First-principles data

Within DFT-PBEsol, Al3 Rh4 Ti1 (P4/mmm) (at the lattice parameters of Mg₃TiRh₄) is found to have a min. optical phonon freq. at Γ (imag. as negative) of 112.4 1/cm.